Sc2Ir6B (Fm-3m) by r2SCAN => total magnetic moment per atom 0.00 Bohr magnetons per atom